DFT results

## Rh₃TaTi₂ (P4/mmm, tetragonal)
DFT-PBEsol results
product of resistivity and electron mean free path along the c direction: 7.584 10⁻¹⁶ Ω m²

## Mo₂PdTi₃ (P4/mmm, tetragonal)
DFT-PBEsol results
product of resistivity and electron mean free path along the c direction: 13.21 10⁻¹⁶ Ω m²